First-principles data

Al3B2As5 (I-4m2), (100) surface, 3.7 Å film / r²SCAN / surface energy: 0.6 J/m²
MnPdTe4(0 1 0) (C2/m), 4.0 Å slab / HSE06 (remark: doubtful: it includes the strain energy of another functional's geometry) / surface energy: 0.3 J/m²
PtHg (P4/mmm), (110) surface, 4.2 Å film / SG4 (remark: doubtful: it includes the strain energy of another functional's geometry) / surface energy: 1.1 J/m²
LiPoO2Br(0 1 0) (P21/m), 4.1 Å slab / PBEsol / surface energy: 0.4 J/m²
AlNbO4 (I41md), (100) surface, 9.7 Å film / PBEsol / surface energy: 1.0 J/m²
NbAuAl(11-20) (P-6m2), 6.6 Å slab / HSE12s (remark: doubtful: it includes the strain energy of another functional's geometry) / surface energy: 1.9 J/m²
Fe5Co4(1 1 0) (I4/mmm), 11.9 Å slab / r²SCAN / surface energy: 2.6 J/m²
Ba2Mg6In(1 0 0) (C2/m), 15.9 Å slab / PET-OMat-S (machine-learned potential) / surface energy: 0.4 J/m²
RbZnInAs2(1 0 0) (C2/m), 6.7 Å slab / r²SCAN+D4+SOC (remark: doubtful: it includes the strain energy of another functional's geometry) / surface energy: 0.4 J/m²
NaGaO2 (I-42d), (110) surface, 3.7 Å film / MS1 (remark: doubtful: it includes the strain energy of another functional's geometry) / surface energy: 0.7 J/m²
IrCo(11-20) (P-6m2), 5.3 Å slab / r²SCAN+rVV10 / surface energy: 3.2 J/m²
Ni2Si(1 0 0) (P4/nmm), 5.1 Å slab / HSE06 (remark: doubtful: it includes the strain energy of another functional's geometry) / surface energy: 2.0 J/m²